First-principles data

Within DFT-LDA, Pb3CdSeTe3 (space group Pmmm, orthorhombic) (-3.6% [010] uniaxial strain) is found to have an average volume per atom of 28 A^3/atom.

Zn3InAlO6 (space group R3m, rhombohedral) (+0.75% [11-20] uniaxial strain) was studied in SevenNet-0 (machine-learned potential), where its average volume per atom equals 12 A^3/atom.